First-principles data

| crystal | symmetry | case | theory | result |
|---|---|---|---|---|
| AlV₃O₉ | C2/c | element: V | r²SCAN+U, harmonic | softest zone-centre optic mode frequency (r²SCAN+U, negative when imaginary) 43 cm⁻¹; highest zone-centre mode frequency from r²SCAN+U, neglecting LO–TO splitting 1053 cm⁻¹; r2SCAN+U frequency of the lowest cell-doubling zone-boundary phonon (imaginary modes listed as negative) 26 cm⁻¹; maximum phonon frequency (r2SCAN+U) 1067 cm⁻¹ |
| aluminium orthovanadate | P3₁21 | element: V | r²SCAN+U, harmonic | softest zone-centre optic mode frequency (r²SCAN+U, negative when imaginary) 29 cm⁻¹; highest zone-centre mode frequency from r²SCAN+U, neglecting LO–TO splitting 1040 cm⁻¹; r2SCAN+U frequency of the lowest cell-doubling zone-boundary phonon (imaginary modes listed as negative) 27 cm⁻¹; lowest phonon frequency ω_min in r2SCAN+U (negative if imaginary, otherwise set to 0) 0 cm⁻¹; maximum phonon frequency (r2SCAN+U) 1052 cm⁻¹; average vibrational frequency from r2SCAN with a Hubbard U correction 454 cm⁻¹ |